Q: What does PBEsol give for Tl4SnS4 (P-43m)?
A: The bulk modulus K is 29 GPa.